1. Zr4O in R-3: DFT (r2SCAN) colour CIELAB (L*) 80, colour CIELAB (a*) -1, colour CIELAB (b*) 3, colour CIELAB (C*) 3
2. MgAl5 in P1: DFT (r2SCAN) colour CIELAB (L*) 97, colour CIELAB (a*) 0.00, colour CIELAB (b*) 0.00, colour CIELAB (C*) 0.00